{"formula": "wurtzite AlN", "sg": "P63mc", "case": "Zn on Al's site next to Zn on Al's site, charge -1, spin 1/2, about Cs symmetry, nucleus: N with 3 Al at 1.85 to 1.87 Å and 1 Zn at 2.04 Å, 3.12 Å from the atom with the most spin", "xc": "r²SCAN on HSE06 geometries", "quadrupole coupling eQVzz/h of ¹⁴N [MHz]": 1.48, "net spin on the atom (in its Voronoi cell) [electrons]": 0.133}